Computed values

- Zr4Mn2In5 (space group P2/m): r2SCAN bulk modulus 87 GPa
- triclinic C8H7CoN3OS2 (space group No. 2): r²SCAN+rVV10 bulk modulus 16 GPa